Computed values

1. intermetallic NaIn3 in #225: GGA-PBE (remark: doubtful: the cell and its end members may not have kept one structure) mixing enthalpy (reference states: Na and In, both in space group Im-3m) -96.16 meV/atom